Computed values

ωB97X-D3(BJ) gives Ta(OH)<sub>2</sub>Br<sub>3</sub> + H<sub>2</sub>O → Ta(OH)<sub>3</sub>Br<sub>2</sub> + HBr (gas-phase protonolysis) a Ta-Br distance (reacting bond in the first reactant) of 2.43 Å, a Ta-Br Mayer bond order (reacting bond in the first reactant) of 1.16, a Hirshfeld charge on the Ta in the first reactant of 0.64 e, a H-O distance (reacting bond in the second reactant) of 0.96 Å and a H-O Mayer bond order (reacting bond in the second reactant) of 1.00. ωB97X-D3(BJ) predicts that the insertion channel of the gas-phase SiHCl + TaBr<sub>5</sub> reaction leading to Ta(SiHBrCl)Br<sub>4</sub> has a Ta-Br distance (reacting bond in the first reactant) of 2.46 Å, a Ta-Br Mayer bond order (reacting bond in the first reactant) of 1.15 and a Hirshfeld charge on the Ta in the first reactant of 0.48 e.